Simulation summary

1. PbAl<sub>2</sub>ZrO<sub>6</sub> [#123], lattice fixed to that of BaAl<sub>2</sub>ZrO<sub>6</sub>: GGA-PBEsol effective mass of electrons 0.68 m_e
2. ordered Ge<sub>0.5</sub>Sn<sub>0.5</sub>O<sub>2</sub> [#65]: GGA-PBEsol effective mass of electrons 0.19 m_e
3. palmierite-type Sr<sub>3</sub>V<sub>2</sub>O<sub>8</sub>: vdW-DF effective mass of electrons 2.30 m_e
4. NaBaGaF<sub>6</sub> [#149]: GGA-PBE effective mass of electrons 0.58 m_e
5. PbIn<sub>2</sub>O<sub>4</sub> [#40]: MS2 effective mass of electrons 0.85 m_e
6. KHgBr3 [R3c]: revPBE+D3(BJ) effective mass of electrons 0.36 m_e
7. BiCl<sub>3</sub>, nanosheet, lattice fixed to that of YCl<sub>3</sub>: DFT-LDA effective mass of electrons 0.55 m_e
8. PbSrTi<sub>2</sub>O<sub>6</sub> [#225]: GGA-PBEsol effective mass of electrons 0.58 m_e
9. TiPtS<sub>4</sub> [#10]: rev-vdW-DF2 (remark: doubtful) effective mass of electrons 1.47 m_e
10. Cs2SnCdI6 [P4/m], +0.75% biaxial strain in the (100) plane: GGA-PBEsol (remark: doubtful) effective mass of electrons 0.37 m_e
11. ScGaAl<sub>2</sub>O<sub>6</sub> [#8]: GGA-PBEsol effective mass of electrons 0.39 m_e
12. In3Ga5Se8, sheet, +1% biaxial strain in its plane: DFT-LDA effective mass of electrons 0.15 m_e
13. SnO<sub>2</sub> [#137]: WC effective mass of electrons 0.15 m_e; vs measured: SnO2 (P42/mnm): electron mass = 0.3 m_e (density-of-states)
14. Li<sub>2</sub>TaNbO<sub>6</sub> [#25]: GGA-PBEsol (remark: doubtful) effective mass of electrons 0.47 m_e
15. Au<sub>2</sub>BiAsO<sub>8</sub> [#5]: GGA-PBE effective mass of electrons 1.51 m_e
16. ordered Sn<sub>0.125</sub>Ge<sub>0.875</sub>Se [#8], ε<sub>biax</sub> = +2.4% in the (001) plane, all other strains zero: rVV10 (remark: doubtful) effective mass of electrons 0.27 m_e
17. ScTaO4 [P-4m2]: GGA-PBE (remark: doubtful) effective mass of electrons 0.67 m_e
18. ZnAl<sub>2</sub>O<sub>4</sub> spinel, (001) biaxial strain, ε = +3%: GGA-PBE effective mass of electrons 0.32 m_e
19. Lu<sub>2</sub>ScAlO<sub>6</sub> [#87]: r2SCAN meta-GGA effective mass of electrons 0.89 m_e
20. AuBS<sub>2</sub> [#122]: GGA-PBE effective mass of electrons 0.21 m_e
21. ZnSnPAs [#156]: rSCAN (remark: doubtful: the gap is so narrow that the bands may be inverted) effective mass of electrons 0.06 m_e
22. BaPbZr<sub>2</sub>O<sub>6</sub> [#25]: DFT-LDA effective mass of electrons 0.66 m_e
23. Sr<sub>2</sub>TiHfO<sub>6</sub> [#87]: GGA-PBE (remark: doubtful) effective mass of electrons 0.82 m_e
24. Y2Sc2AlInN6 [P2/m], -3% biaxial strain in the (001) plane: GGA-PBEsol (remark: doubtful) effective mass of electrons 0.34 m_e